## Sn$_3$PbSeS$_3$ (Imma)
r2SCAN results
total-energy difference E − E(ordered P4/mmm): -4.942 meV per atom